Simulation summary

Formula, Symmetry, Functional, Result
rhombohedral Sc3AlSe3S3, R3, GGA-PBEsol, mean atomic volume 21.2 Å3/atom
cubic Sc4PbTe3, Pm-3m, MACE-MPA-0 (machine-learned potential), frequency of the lowest Γ-point optical mode (negative values denote imaginary frequencies) 31.58 1/cm